Simulation summary

- ordered K0.5Li0.5Ta0.5Nb0.5O3 (No. 146): PBEsol ΔHf -2.63 eV atom⁻¹
- MnRu2NiAl4 (No. 65): SevenNet-l3i5 (machine-learned potential) Voigt–Reuss–Hill shear modulus 54.53 GPa, isotropic Young's modulus in the Voigt–Reuss–Hill (VRH) scheme 147.3 GPa
- ordered GaSe0.5S0.5, 2D form, +2% in-plane biaxial strain: PBE (remark: without LO-TO splitting) top zone-centre optical mode 320 cm-1
- LiBO2 (P21/c): revPBE+D3 me* 0.64 m_e